amorphous In2O3, titanium atom occupying an indium site (Ti_In), averaged over sites by HSE06 hybrid DFT (remark: this method failed its lab check; a learned potential made the glass; only 1 of 6 sites gave a value) -> transition level above valence band (+1/0) 3.05 eV, transition level below conduction band (+1/0) -0.96 eV
amorphous Ta2O5, copper atom occupying a tantalum site (Cu_Ta), averaged over sites by HSE06 hybrid DFT (remark: this method failed its lab check; a learned potential made the glass; the carrier often lies away from the defect) -> transition level above valence band (0/-1) 1.93 eV, transition level below conduction band (0/-1) 2.96 eV, transition level above valence band (0/-2) 2.09 eV, transition level below conduction band (0/-2) 2.79 eV, transition level above valence band (0/-3) 1.94 eV, transition level below conduction band (0/-3) 2.95 eV